A surface Si atom (bonded to 3 Si, and to As of the adsorbate; 0.2 Å below the adsorbate-free surface's top heavy atom) beside reacted AsH3 (split into AsH2 (on Si) and H (on Si)) on unpassivated silicon (100) in the p(2×2) tilted-dimer structure (adsorbate coverage of 0.85 per nm²) was studied in r²SCAN+rVV10 (remark: other products may be lower), where its smallest bonded Si–Si distance equals 2.35 Å, its longest Si–Si bond length equals 2.45 Å and its substrate–adsorbate bond distance d(Si–As) equals 2.38 Å. Within HSE06 ΔSCF on r²SCAN+rVV10 geometries, a surface Hf atom (bonded to 6 O, and to 2 O of the adsorbate; 3.1 Å below the adsorbate-free surface's top heavy atom) beside reacted CF3COOH (split into C2F3O2 (on Hf) and H (on O)) on amorphous HfO2 with 6.7 OH groups/nm² (adsorbate coverage of 0.84 per nm²) (remark: its lab check passed, but had no case like this; one small patch, and a learned potential made the glass; its calibration, in a metal, may not carry over; other products may be lower; less sure for a transition metal in a compound) is found to have a binding energy Eb of the hafnium 4f7/2 level with respect to the vacuum level of the surface without adsorbates (calibrated to one measured line) of 21.02 eV. the gas-phase reaction Al(CH3O)I2 → Al(CH3O)I + I was studied in rev-vdW-DF2//PBE0-D3(BJ) (remark: not checked against measurements), where its molar enthalpy of reaction at 298 K equals 311.3 kJ/mol. An O atom (bonded to 1 In and 2 Zn; 3.09 Å from the defect) at an O vacancy holding two H (charge +2; as one H on metal and a hydroxyl; the missing O was bonded to 2 In and 1 Ga; nearest metals In at 2.1 Å, In at 2.4 Å, Ga at 2.4 Å, Ga at 3.2 Å and Zn at 3.5 Å) in In-Ga-Zn oxide (amorphous, 3:1:2 metal atomic ratio) was studied in r2SCAN (remark: not checked against measurements; a learned potential made the glass; without the cell's charged background, about 0.2 eV higher per unit of positive charge; with the core hole its sign may differ), where its ΔEB(O 1s, initial state) with respect to the pristine-film O average equals 0.01 eV and its O 1s binding energy shift in the initial-state approximation, relative to the same atom without the defect equals 0.17 eV. non-polar orthorhombic (Pbcn) HfO2 with uncompensated vacancies on 3.12% of the O sites (relaxed lattice, Hf32O62 simulation cell) was studied in LDA (remark: not checked against measurements), where its shortest pseudocubic lattice parameter equals 4.910 Å, its intermediate pseudocubic lattice parameter equals 5.115 Å and its largest pseudocubic lattice parameter equals 5.578 Å. A Ga atom (bonded to 4 O; 2.36 Å from the defect) at an O vacancy (charge +2; the missing O was bonded to 1 In, 1 Ga and 2 Zn; nearest metals Zn at 1.9 Å, Ga at 2.4 Å, Zn at 2.5 Å, In at 2.6 Å and Ga at 3.4 Å) in amorphous InGaZnO4 was studied in r2SCAN (remark: not checked against measurements; a learned potential made the glass; includes a lasting rearrangement of the glass; without the cell's charged background, about 0.2 eV higher per unit of positive charge; with the core hole its sign may differ), where its ΔEB(Ga 1s, initial state) with respect to the pristine-film Ga average equals 0.07 eV and its Ga 1s binding energy shift in the initial-state approximation, relative to the same atom without the defect equals -0.10 eV. An As_i center in wurtzite AlN (direction-averaged, q = -1, n_def = 1e20 cm⁻³, carrier-phonon scattering not included) was studied in PBEsol (partly with r²SCAN force constants) + T-matrix and Boltzmann transport (remark: the same calculation in r2SCAN missed its lab check on dopants that give free carriers; the defect's scattering is probably a little low; rough, as an atom is too loosely held to be harmonic), where its lattice thermal conductivity κL at room temperature with the defect modeled as a massless force-constant perturbation equals 74.5 W/mK. the reaction Mo(CH2CHCH2)Cp(CO)2* → Mo(CH2CHCH2)Cp(CO)* + CO* on Mo(110) precovered with 1.7 (Cp) per nm² (supercell area of 1.75 nm²) was studied in harmonic transition-state theory on r²SCAN+rVV10//rev-vdW-DF2 (remark: the same calculation in rev-vdW-DF2 missed its lab check on clean surfaces' barriers; an adsorbed state may be short-lived; may be too fast, as any rise to the separated fragments isn't counted), where its log10 of the rate constant of the forward reaction in s⁻¹ at 200 °C equals 8.9, its log10 of the rate constant of the forward reaction in s⁻¹ at 300 °C equals 9.6 and its log10 of the rate constant of the forward reaction in s⁻¹ at 400 °C equals 10.0. A surface O atom (bonded to Si, and to Si of the adsorbate; 0.4 Å below the adsorbate-free surface's top heavy atom) beside the adsorbed product of the step O-SiMe3* + SiCl4 → O-SiCl3* + SiMe3Cl (earlier: SiMe3(NMe2) binds at O-H and loses NMe2 as HNMe2) on α-cristobalite SiO2(101) with 4.9 single silanols per nm² (coverage 0.61 per nm²) was studied in PBEsol ΔSCF on r²SCAN+rVV10 geometries (remark: its lab check passed, but had no case like this; the product may have lower forms), where its binding energy Eb of the oxygen 1s level with respect to the vacuum level of the surface without adsorbates (calibrated to one measured line) equals 538.39 eV and its ΔEB(O 1s) relative to the substrate line equals 0.45 eV. An O atom (bonded to 1 In and 3 Zn; 3.78 Å from the defect) at interstitial H (charge -1; as H on metal; nearest metals In at 1.8 Å, In at 2.3 Å, In at 2.4 Å, Zn at 2.7 Å and In at 3.4 Å) in In-Ga-Zn oxide (amorphous, 5:1:3 metal atomic ratio) was studied in r2SCAN (remark: not checked against measurements; a learned potential made the glass; usually not the lowest form at this charge; includes a lasting rearrangement of the glass; without the cell's charged background, about 0.2 eV higher per unit of positive charge; with the core hole its sign may differ), where its ΔEB(O 1s, initial state) with respect to the pristine-film O average equals 0.27 eV and its O 1s binding energy shift in the initial-state approximation, relative to the same atom without the defect equals 0.04 eV. Within rev-vdW-DF2, *CH3C(CH)C(CH2)(CH3)O + *O → *CH3C(C)C(CH2)(CH3)O + *OH on Ru(0001) (remark: this method missed its lab check) is found to have a transition-state energy relative to the separately adsorbed reactants of 1.36 eV. Within r²SCAN+rVV10, F2 adsorbed on the clean anatase TiO2(101) surface (intact molecule, surface coverage 0.86 nm^-2) (remark: not checked against measurements; at best metastable, as a reacted form is lower in r2SCAN+rVV10) is found to have an adsorption energy (negative if bound) of -0.30 eV. A Cl atom (bonded to Al; accepting an H bond from O; one of 3 alike) of intact adsorbed AlCl3 on MgO(111) (hydroxylated, bridging OH: 13.1 nm⁻²) (adsorbate coverage of 1.09 per nm²) was studied in HSE06 ΔSCF on r²SCAN+rVV10 geometries (remark: its lab check passed, but had no case like this), where its binding energy Eb of the chlorine 2p3/2 level with respect to the vacuum level of the surface without adsorbates (calibrated to one measured line) equals 200.42 eV. the aqueous oxidation of the Si-Ge bond of SiH2(OH)-Ge(GeH3)3 (a cluster model of SiGe) by H2O2 (3 further explicit waters, etchant at 1 mol/L, multistep oxidation) was studied in PBE0-D3(BJ)/SMD//B3LYP-D4 (remark: this method missed its lab check; in ωB97M-V/SMD it lies below a neighboring minimum, so is no barrier from that side), where its ΔG(separated reactants → TS1) for Si-O formation with 2 H transfers at 25 °C equals 70.4 kJ/mol and its TS2 free energy vs. free reactants (2 H transfers, 25 °C) equals 68.1 kJ/mol. the elementary step TaNCl2* → TaCl2* + N* over the nitrogen-terminated (10-11) facet of ε-phase TaN was studied in r²SCAN+rVV10//rev-vdW-DF2 (remark: this method puts whole depositions too far uphill), where its reaction energy E_rxn, non-interacting separate adsorbates equals 1.22 eV. Within r²SCAN+rVV10, a single Rh adatom at an Mg-substituted A-type step of Rh(111), with every second edge atom replaced by Mg (remark: this method missed its lab check on metal adatoms; the adatom is metastable, as it's lower once it enters or rearranges the surface; the slab's magnetism may be an artefact; the added element's arrangement is assumed) is found to have a ΔE_ads at the bottom of the step, from the free atom (negative for exothermic adsorption) of -5.352 eV. Within r²SCAN-D4//ωB97X-D3(BJ), the post-abstraction complex for GaF3 + SiH3 → GaF2 + SiH3F (gas phase) (doublet spin state) (remark: not checked against measurements) is found to have an enthalpy relative to the separated reactants at 298 K of -148.6 kJ/mol. An O atom (bonded to 1 In and 2 Zn; 2.82 Å from the defect) at an O vacancy holding one H (charge -1; as H on metal; the missing O was bonded to 1 In, 1 Ga and 2 Zn; nearest metals In at 1.7 Å, In at 2.1 Å, Zn at 2.2 Å, Ga at 2.7 Å and Zn at 3.2 Å) in In-Ga-Zn oxide (amorphous, 1:1:2 metal atomic ratio) was studied in r2SCAN (remark: not checked against measurements; a learned potential made the glass; metals trap two of the electrons, and in HSE06 such forms are almost never as stable as charge +1; includes a lasting rearrangement of the glass; without the cell's charged background, about 0.2 eV higher per unit of positive charge; with the core hole its sign may differ), where its ΔEB(O 1s, initial state) with respect to the pristine-film O average equals -0.01 eV and its O 1s binding energy shift in the initial-state approximation, relative to the same atom without the defect equals 0.11 eV. Within scalar-relativistic r²SCAN, a two-atom system of uncharged Ca and Cs in free space (pair energy minus the sum of the isolated-atom energies, lowest state found) (remark: not checked against measurements) is found to have an interatomic potential at 0.6 Å of 1057.8 eV, an interatomic potential at 0.7 Å of 637.8 eV, an interatomic potential at 0.8 Å of 412.6 eV, an interatomic potential at 0.9 Å of 280.6 eV, an interatomic potential at 1 Å of 194.8 eV and an interatomic potential at 1.1 Å of 134.7 eV. Within ωB97M-V without VV10//ωB97X-D3(BJ), gaseous BCl(OMe) (name: chloro(methoxo)boron) (remark: not checked against measurements) is found to have an isotropic static electronic polarizability of 7.49 Å3. The ligand transfer F* + CCl4 → Cl* + CFCl3, which hands Cl to a top Ga atom (originally bonded to 3 F and 2 O) on fluorinated β-Ga2O3(010) with 11.6×10¹⁴ F/cm² (1.37 nm² supercell) was studied in ωB97M-V//r²SCAN+rVV10 (remark: not checked against measurements; the ligand ends on another atom; the surface is metastable, as it has a lower form), where its reaction energy from the separated reactants to the separated products equals -0.59 eV. SiMe2Cl2 adsorbed on Ir(111), with a quarter layer of O in fcc hollows (2×2) (coverage 0.98 per nm², intact) was studied in r²SCAN+rVV10 (remark: not checked against measurements; at best metastable, as a reacted form is lower in r2SCAN+rVV10), where its adsorption energy (negative if bound) equals -0.87 eV. Within HSE06-D3(BJ)//r²SCAN+rVV10, the reaction Y* + 3 F* + 3 Ga(NMe2)3(g) → Y vacancy + Y(NMe2)3(g) + 3 GaF(NMe2)2(g) at a top Y atom (originally bonded to 8 F) on YF3 (010) surface (1.66 nm² supercell) (remark: r2SCAN+rVV10 missed its lab check on which materials etch) is found to have a ΔE_overall per atom removed of 8.11 eV. The reaction Mg-O + H2O → Mg-OH + H-O of one molecule with one Mg-O bond in MgSiO3 in non-crystalline form (single representative site, r(Mg–O) = 1.99 Å, 5 O on the attacked Mg, 1 Si + 2 Mg on the leaving O, angles to the bond 121°/145°) was studied in rev-vdW-DF2 on r²SCAN+rVV10 geometries (remark: not checked against measurements; a learned potential made the glass; other bonds change too; the search is unsure in glasses with a metal), where its pre-reactive complex energy relative to the separated reactants (free molecule and empty glass) equals -0.24 eV.